DFT results

MgMn3Ge2 (space group No. 99) / DFT-r2SCAN (remark: the magnetic order is undecided) / highest magnetic moment on any atom 4.23 Bohr magnetons / spontaneous magnetization 0.56 T / abs((N_↑ − N_↓)/(N_↑ + N_↓)) at EF 24 % / min(E_non-FM) − EFM -60 meV per magnetic atom
CuMoF5 (space group No. 15) / r2SCAN+U / formation energy per atom -2.3 eV/atom